Simulation summary

compound & space group & case & functional & remark & result \\
\hline
spinel magnesium scandium selenide & Fd-3m, no. 227 & - & r²SCAN & - & CBM effective mass 0.48 m_0 \\
TiAl2 & Cmmm & -3.6% biaxial strain in the (001) plane, other dimensions held & EAM (force field) & without LO-TO splitting & ω_max(Γ) 454 cm-1 \\
Cu4In7Sn & P-43m, no. 215 & - & GGA-PBE & - & theoretical density 7.532 g/cc; mean nearest-neighbour (NN) spacing 2.758 Å; unit-cell edge length a 6.378 Å; mean distance between the copper site and the 8 closest atoms 2.762 Å \\
Ge2SbGaS5 & P3m1, no. 156 & - & r²SCAN & doubtful: it includes the strain energy of another functional's geometry & E_f -0.31 eV/atom \\
SnGeSeTe & Pmn2_1, no. 31 & under uniaxial strain of +0.75% in the [100] direction & GLLB-SC & - & calculated lowest direct bandgap 0.821 eV \\
CdZn4SeTe4 & R-3m, no. 166 & - & r2SCAN+D3(BJ) & doubtful: it includes the strain energy of another functional's geometry & E_f -0.30 eV/atom \\
Pt3TeS2Se3 & - & 2D slab & LDA & - & VBM depth below vacuum 5.87 eV \\
VRuO4 & Cmmm, no. 65 & +2% (001) biaxial strain & r²SCAN & - & DOS within ~0.2 eV of EF 0.533 states/eV per atom \\